Computed values

HfZr2In3 [Cmmm]; DFT (r2SCAN); real dielectric function ε1(633 nm): 3.2; imaginary part of the relative permittivity at 633 nm: 18
BaAg6Au6 [Immm]; DFT (r2SCAN); real dielectric function ε1(633 nm): -14; imaginary part of the relative permittivity at 633 nm: 11
Hf2ZrAgN [P4/mmm]; DFT (r2SCAN); real dielectric function ε1(633 nm): 6.4; imaginary part of the relative permittivity at 633 nm: 22
Ca2Ir2InSn3 [Cm]; DFT (r2SCAN); real dielectric function ε1(633 nm): 0.66; imaginary part of the relative permittivity at 633 nm: 14
TaNb6Ir [Pm-3]; DFT (r2SCAN); real dielectric function ε1(633 nm): -3.0; imaginary part of the relative permittivity at 633 nm: 37
La2Ni2GeP [P-6m2]; DFT (r2SCAN); real dielectric function ε1(633 nm): 3.1; imaginary part of the relative permittivity at 633 nm: 14
MgPtGa [P63/mmc]; DFT (r2SCAN); real dielectric function ε1(633 nm): -15; imaginary part of the relative permittivity at 633 nm: 10
NdNiGa2 [Cmmm]; DFT (r2SCAN); real dielectric function ε1(633 nm): -2.5; imaginary part of the relative permittivity at 633 nm: 13
Ti3CS [Cmcm]; DFT (r2SCAN); real dielectric function ε1(633 nm): -1.4; imaginary part of the relative permittivity at 633 nm: 21
Y3Au4Al2 [Amm2]; DFT (r2SCAN); real dielectric function ε1(633 nm): -2.4; imaginary part of the relative permittivity at 633 nm: 18
BaLa3Mn4O12 [Im-3m]; r2SCAN+U; real dielectric function ε1(633 nm): 0.53; imaginary part of the relative permittivity at 633 nm: 3.5
SrCa2YbSb2O [I4mm]; r2SCAN+rVV10; real dielectric function ε1(633 nm): 9.7; imaginary part of the relative permittivity at 633 nm: 2.5